Simulation summary

Calculations on interstitial H in amorphous Ga-Zn oxide (Ga:Zn = 1:1) (162-atom sample no. 1) with HSE06 (relaxed in HSE06) (remark: a learned potential made the glass; not checked against measurements; the RPA puts such levels lower in energy) yield an energy below the CB edge at which the formation energies of the most stable +1 site and the most stable -1 site cross (hydride only for charge -1) of -0.10 eV and an E$_{C}$ − ε(+1/-1) with each charge state at its lowest-energy site of -0.10 eV.
With DD-PBE0, we obtain for N occupying the oxygen site in amorphous 10:1:1 In-Ga-Zn oxide (at an O site originally bonded to In at 2.11 Å, In at 2.18 Å, In at 2.20 Å, In at 2.44 Å) (remark: a learned potential made the glass; not checked against measurements, and a related check on crystals missed; a single hole may be bound too weakly; one site in one model) an E$_{CBM}$ - E(+/0) of 0.14 eV, an E$_{CBM}$ - E(0/−) of 0.69 eV, an E(+/0) - E$_{VBM}$ of 2.48 eV and an E(0/−) - E$_{VBM}$ of 1.93 eV.
With DFT (r2SCAN), we obtain for N occupying the oxygen site in a-InGaZnO$_{4}$ (at an O site originally bonded to Ga at 1.83 Å, Ga at 1.85 Å, Zn at 1.96 Å) (remark: a learned potential made the glass; not checked against measurements, and a related check on crystals missed; the RPA puts such levels lower in energy; one site in one model) an E$_{CBM}$ - E(+/−) of 0.79 eV.
With HSE06 (relaxed in HSE06), we obtain for an interstitial O2 molecule in amorphous In-Ga oxide (In:Ga = 1:5) (at a site beside a void where it rests at charge 0 as a triplet O2 molecule, with O bonded to no metal, and O bonded to Ga at 2.34 Å) (remark: a learned potential made the glass; not checked against measurements, and a related check on crystals missed; one site in one model) an E$_{CBM}$ - E(0/2−) of 1.08 eV, an E$_{CBM}$ - E(0/−) of 1.44 eV and an E$_{CBM}$ - E(−/2−) of 0.73 eV.
Calculations on N on O's site in amorphous In2O3 (mean over sites) with hybrid DFT (HSE06) (remark: a learned potential made the glass; not checked against measurements, and a related check on crystals missed; the RPA puts such levels lower in energy) yield an E$_{CBM}$ - E(+/−) of 0.29 eV.
With HISS, we obtain for a +2 charged peroxide defect (self-trapped holes) in amorphous indium gallium zinc oxide (In:Ga:Zn = 4:1:1) (on atoms within a few Å of an O site at the top of the valence band, originally bonded to Ga at 1.83 Å, Zn at 1.94 Å, Zn at 2.10 Å, In at 2.17 Å) (remark: a learned potential made the glass; not checked against measurements, and a related check on crystals missed; one site in one model) an E$_{CBM}$ - E(2+/0) of 1.78 eV and an E(2+/0) - E$_{VBM}$ of 1.31 eV.
Calculations on N occupying the oxygen site in amorphous 1:1:2 In-Ga-Zn oxide (at an O site originally bonded to Ga at 1.88 Å, Zn at 2.02 Å, Zn at 2.07 Å, Zn at 2.08 Å) with HISS (remark: a learned potential made the glass; not checked against measurements, and a related check on crystals missed; a single hole may be bound too weakly; one site in one model; may include the glass's own relaxation; includes a lasting rearrangement of the glass) yield an E$_{CBM}$ - E(0/−) of 1.91 eV and an E(0/−) - E$_{VBM}$ of 1.56 eV.
Calculations on In on B's site in free-standing monolayer h-BN with rev-vdW-DF2 (remark: the conduction band edge is a weakly bound state; such values missed their lab check) yield an E$_{CBM}$ - E(0/−) of 2.05 eV.